{"formula": "VSi₅C₆", "sg": "P3m1, trigonal", "xc": "r2SCAN+D3(BJ)-ATM", "formation energy per atom [eV atom⁻¹]": -0.26}
{"formula": "K2NaOI", "sg": "P4/mmm", "xc": "rSCAN", "theoretical lowest direct band-gap energy E_dir [eV]": 1.704}
{"formula": "NaGaSSe", "sg": "I2₁2₁2₁, orthorhombic", "xc": "DFT (PBEsol)", "formation energy per atom [eV atom⁻¹]": -0.90}
{"formula": "Mg5CdO6", "sg": "Amm2", "xc": "PET-MAD-S 1.6+D3(BJ) (machine-learned potential)", "average κL at 300 K [W/mK]": 16.58, "orientation-averaged phonon thermal conductivity at 300 K for isotopically pure material [W/mK]": 17.02}